{"formula": "P2Se3 (diphosphorus triselenide)", "sg": "No. 164", "xc": "MACE-MPA-0+D3(BJ) (machine-learned potential)", "elastic constant C44 [GPa]": 16.63, "VRH Poisson's ratio": 0.316}
{"formula": "zirconium zinc germanide (Zr2ZnGe)", "sg": "No. 123", "xc": "optPBE-vdW", "volume per atom [A^3/atom]": 19.0}
{"formula": "intermetallic Mg2Y", "sg": "No. 191", "xc": "DFT (r2SCAN)", "density of states N(E) averaged over approximately EF ± 0.2 eV [states/eV per atom]": 0.871, "mean Fermi speed [10⁵ m/s]": 4.226, "direction-averaged ωp [eV]": 4.583, "unscreened plasma energy in the basal plane [eV]": 4.003, "intraband plasma frequency ωp (E ∥ c) [eV]": 5.565, "ρ0λ averaged over transport directions [10⁻¹⁶ Ω m²]": 13.18}
{"formula": "CaMgAsH", "sg": "No. 129", "xc": "DFT (r2SCAN)", "calculated bandgap [eV]": 1.24}
{"formula": "SnHg3ZnTe5", "sg": "R3m", "xc": "DFT (PBEsol)", "formation energy from the elements [eV per atom]": -0.13}
{"formula": "TiRuAs", "sg": "P-62m", "xc": "DFT (PBEsol)", "lowest optical phonon frequency at Γ (imaginary shown as negative) [cm⁻¹]": -54.46}
{"formula": "CaN2Cl2", "sg": "No. 12", "xc": "MACE-MPA-0+D3(BJ) (machine-learned potential)", "formation energy from the elements [eV per atom]": -1.63}
{"formula": "SnGe", "sg": "P63mc", "xc": "DFT (LDA)", "density of states N(E) averaged over approximately EF ± 0.2 eV [states/eV per atom]": 0.024}